Computed values

- CdHg2ZnTeS3 [Cm]: SOGGA11-X (remark: doubtful: it includes the strain energy of another functional's geometry) energy of mixing from CdHg2ZnTe4 and CdHg2ZnS4 in the Cm structure 63.40 meV/atom
- Cd1 Hg2 S1 Te3 Zn1 [Cm]: rMS-RPBEl (remark: doubtful: it includes the strain energy of another functional's geometry) energy of mixing from CdHg2ZnTe4 and CdHg2ZnS4 in the Cm structure 27.19 meV/atom
- Cd1 Hg2 S2 Te2 Zn1 [Cm]: rMS-RPBEl (remark: doubtful: it includes the strain energy of another functional's geometry) energy of mixing from CdHg2ZnTe4 and CdHg2ZnS4 in the Cm structure 52.32 meV/atom